DFT results

According to r²SCAN+rVV10, the reaction PH3 → PH2* + H* on 2×1-reconstructed Ge(100) with both atoms of each dimer terminated by one H apiece (lateral cell area: 1.28 nm²) has a P–Ge bond length of the newly formed bond in the product of 2.35 angstrom and a H–Ge bond length of the newly formed bond in the product of 1.53 angstrom. At the r²SCAN+rVV10 level, the reaction PH2* + H* → PH* + H2(g) (elimination from an adsorbed fragment; the group's H leaves with the other site's H, and its P atom bonds to that site) at neighbouring atoms of two dimers in one row (Ge-PH2 and Ge-H) on otherwise H-covered Si(001)-2×1 (2.36 nm² cell) shows a length of the newly formed P-Ge bond in the product of 2.47 angstrom.